formula & case & method & remark & maximum total electron-impact ionization cross section [Å²] & incident electron energy at maximum ionization cross section [eV] \\
\hline
gaseous GaMe(O2CH) & name: (formato)(methyl)gallium & binary-encounter-Bethe (BEB) theory on Hartree-Fock orbitals with an ωB97M-V threshold & not checked against measurements & 10.1 & 86 \\
gaseous IrCp(PF3) & name: (cyclopentadienyl)(trifluorophosphine)iridium & binary-encounter-Bethe (BEB) theory on Hartree-Fock orbitals with an ωB97M-V threshold & not checked against measurements; Hartree-Fock's electronic state may differ from DFT's; a ground state's spin is unsure & 20.8 & 84 \\